DFT results

Hg₂ZnS₃ (mercury zinc sulfide) [#36], (100) facet, 6.0 Å thick film by GGA-PBEsol -> ionization energy 5.82 eV
TiZr₂TaSe₈ (titanium zirconium tantalum selenide) [#12], substitutional arsenic impurity at the selenium site (site 1 of 4), on 1 of 16 sublattice sites by optB88-vdW -> substitution energy 1.13 eV
Cd₆SSeTe₄ [#156] by HSE -> theoretical widest gap near the Fermi level 1.078 eV, theoretical gap between filled and empty levels 1.078 eV
Ru2Rh3CoAl6 [I4/mmm], neutral Ru-on-Rh antisite (site 2 of 2), 24-atom cell by r²SCAN -> density of states within about 0.4 eV of the Fermi level 0.304 states/eV per atom
ilmenite-type CuVO₃ [#148], substitutional zirconium impurity at the copper site, on 1 of 8 sublattice sites by r²SCAN -> theoretical gap between filled and empty levels 0.065 eV
In2Ga3AsSb4 [Imm2], (010) surface, 4.4 Å film by r²SCAN+D4 -> electron affinity 4.18 eV
Ta₈CuAuAlGa [#89] by PET-MAD-S 1.6 (machine-learned potential) -> volume 16.9 Å³/atom
Cs₂MgZnAg₂S₄ [#21] by r²SCAN -> median energy of the optical transitions 6.387 eV, energy of mixing from CsMgAgS2 and CsZnAgS2 in the Cmme structure -2.380 meV/atom
Ca₂Bi₃ intermetallic [#12], (010) facet, 9.0 Å thick film by PET-OMat-S (machine-learned potential) (remark: doubtful) -> surface energy 0.62 J/m2
Hf₂VC₃ (hafnium vanadium carbide) [#164], (10-10) facet, 5.5 Å thick film by r²SCAN -> work function 3.39 eV
WRu2Si [P4/mmm] by MACE-MPA-0 (machine-learned potential) (remark: without LO-TO splitting) -> top optical phonon 281 cm-1
PaCl₄ (protactinium(IV) chloride), (001)-oriented slab, around 8 Å in thickness by r²SCAN -> net moment 0.20 μB/atom